First-principles data

Q: What does DD-RSH-CAM give for Rh on Mg's site in Mg3CdTe4 (P-43m) (an ordered alloy)?
A: The shortest Rh–Te separation, defect charge +1 is 2.64 Å, the off-center distance of the Rh dopant, charge state +1 is 0.01 Å, the shortest Rh–Te separation, defect charge 0 is 2.72 Å, the off-center distance of the Rh dopant, charge state 0 is 0.01 Å, the shortest Rh–Te separation, defect charge -1 is 2.73 Å and the off-center distance of the Rh dopant, charge state -1 is 0.28 Å.